Simulation summary

BaSrTi2O6 (Fm-3m)
functional: PET-OMAD-S+D3(BJ) (machine-learned potential)
lowest zone-center optical phonon frequency (negative if imaginary): -68.33 cm^-1

N1 Zr1 (P63/mmc, No. 194), [0001] axis strained uniaxially by +0.5%
functional: GGA-PBEsol
lowest zone-center optical phonon frequency (negative if imaginary): 178.0 cm^-1